AlCu4Sr2Ge3 (P-4m2) / r²SCAN / L* 79 / colour parameter a* -5 / CIELAB b* 21 / metric chroma C*_ab 22